Calculated properties

- clean Mo(110) surface, reaction C7H15F3NSi* → CH2* + C6H13F3NSi* at a full inhibitor layer of (dimethylamino)dimethyl(3,3,3-trifluoropropyl)silane (bound by SiMe2(C2H4CF3)(NMe2) → SiC7H15NF3* + ½ H2; 2.0 per nm²), lateral cell area: 1.54 nm²: transition-state theory on optB88-vdW//r2SCAN+rVV10 (remark: r2SCAN+rVV10 missed its lab check on layers' densities and losses; the products may lie far above their lowest places; the reference surface relaxed to a lower form; with estimated vibrations) log10 of the back-reaction rate constant in s⁻¹ at 250 °C 8.0
- clean Pt(111) surface, reaction Ru(dmpd)2 → C14H21Ru* + H* (by C-H scission; Ru(dmpd)2 = bis(2,4-dimethylpentadienyl)ruthenium), 1.07 nm² surface unit cell, gas-phase pressure of 10 Pa: transition-state theory on r2SCAN+rVV10 (remark: this method missed its lab check on sticking probabilities; a higher saddle may lie on the way; its electronic state is in doubt) log10 of the back-reaction rate constant in s⁻¹ at 250 °C 6.4, log10 of the reactive sticking coefficient at 250 °C 0.0
- HfO2 (amorphous, 6.7 surface F per nm²), reaction F* + HfCl4 → Cl* + HfFCl3 at a full inhibitor layer of aniline (bound by aniline → aniline*; 3.3 per nm²), 1.19 nm² surface unit cell, gas-phase pressure of 10 Pa: transition-state theory on ωB97M-V//r2SCAN+rVV10 (remark: not checked against measurements; from a constrained structure, not a true saddle; one patch of a glass that a learned potential made; the slab has a lower form; the top may be a constrained point on the way into the layer; with estimated vibrations) log10 of the back-reaction rate constant in s⁻¹ at 250 °C 7.5, log10 of the reactive sticking coefficient at 250 °C -4.0
- bare TiN(100), reaction [C4H9S]* + GaMe3 → Me* + [C4H9S]GaMe2 (GaMe3 = trimethylgallium) at a full inhibitor layer of butanethiol (bound by BuSH → C4H9S* + ½ H2; 5.6 per nm²), 1.78 nm² cell, gas at 10 Pa: transition-state theory on optB88-vdW//r2SCAN+rVV10 (remark: not checked against measurements; from a constrained structure, not a true saddle; in the adsorbed product the ligand only bridges to the surface; the products lie above the transition state; the reference layer relaxed to a lower form; the top may be a constrained point on the way into the layer; with estimated vibrations) log10 of the back-reaction rate constant in s⁻¹ at 250 °C 9.8